First-principles data

MoO3 (space group Cmcm) (biaxially strained by +1% in the (010) plane) was studied in rev-vdW-DF2, where its longest center-to-vertex distance in the Mo coordination polyhedron equals 1.679 angstrom and its strain perpendicular to the (010) plane equals -1.318 %. Within PBE, WMo4As3P2 (space group Cm) (biaxially strained by -2% in the (010) plane) is found to have a longest center-to-vertex distance in the Mo coordination polyhedron of 2.549 angstrom and a strain perpendicular to the (010) plane of 1.955 %. Within rVV10, ordered W0.5Mo0.5O3 (space group Pm) (+2.4% strain applied along the [010] axis) is found to have a longest center-to-vertex distance in the Mo coordination polyhedron of 2.104 angstrom and an avg. transverse strain ε_T of -1.101 %. Within PBE, Ti2MoFe (space group P2/m) (+1% strain applied along the [001] axis) is found to have a longest center-to-vertex distance in the Mo coordination polyhedron of 3.103 angstrom and an avg. transverse strain ε_T of -0.314 %. Within PBEsol, WMoMnB2 (space group Cmmm) is found to have a longest center-to-vertex distance in the Mo coordination polyhedron of 2.327 angstrom. ZrWMo2N4 (space group P2/m) (at p = 3 GPa) was studied in r²SCAN, where its longest center-to-vertex distance in the Mo coordination polyhedron equals 2.222 angstrom and its relative change in volume ΔV/V_0 equals -0.878 %. Within PBE, W2MoO9 (space group Cmmm) (biaxially strained by +1.5% in the (001) plane) is found to have a longest center-to-vertex distance in the Mo coordination polyhedron of 1.936 angstrom and a strain perpendicular to the (001) plane of -0.175 %. W2MoSi6 (space group C222) (+1.6% biaxial strain in the (100) plane) was studied in r²SCAN, where its longest center-to-vertex distance in the Mo coordination polyhedron equals 2.722 angstrom and its strain perpendicular to the (100) plane equals -0.741 %. Within PBEsol, ReMoO6 (space group Pmm2) (-3% strain applied along the [010] axis) is found to have a longest center-to-vertex distance in the Mo coordination polyhedron of 2.094 angstrom and an avg. transverse strain ε_T of 0.584 %. ordered W0.5Mo0.5 (space group Cmmm) (biaxially strained by -1.5% in the (001) plane) was studied in PBEsol, where its longest center-to-vertex distance in the Mo coordination polyhedron equals 2.733 angstrom and its strain perpendicular to the (001) plane equals 1.338 %. W2SnMoSe4Te4 (space group Cm) (biaxially strained by -1% in the (100) plane) was studied in rev-vdW-DF2, where its longest center-to-vertex distance in the Mo coordination polyhedron equals 2.944 angstrom and its strain perpendicular to the (100) plane equals 0.719 %. Within PBE, TaMoCo3Ni3 (space group Pm) (biaxially strained by -2.25% in the (001) plane) is found to have a longest center-to-vertex distance in the Mo coordination polyhedron of 2.649 angstrom and a strain perpendicular to the (001) plane of 1.901 %. Within r²SCAN, ordered W0.5Mo0.5N (space group Pmma) (+1% strain applied along the [010] axis) is found to have a longest center-to-vertex distance in the Mo coordination polyhedron of 2.199 angstrom and an avg. transverse strain ε_T of -0.242 %. Within PBE+D3(BJ), Mo3ReS8 (space group Pmm2) (+3% strain applied along the [100] axis) is found to have a longest center-to-vertex distance in the Mo coordination polyhedron of 2.422 angstrom and an avg. transverse strain ε_T of -0.661 %. Mo3ReS5Se3 (space group Cm) (-1.2% biaxial strain in the (100) plane) was studied in PBE+D3(BJ), where its longest center-to-vertex distance in the Mo coordination polyhedron equals 2.563 angstrom and its strain perpendicular to the (100) plane equals 0.535 %. WMo3 (space group P2/m) (+4.5% uniaxial strain along [100]) was studied in PBEsol, where its longest center-to-vertex distance in the Mo coordination polyhedron equals 2.835 angstrom and its avg. transverse strain ε_T equals -1.313 %.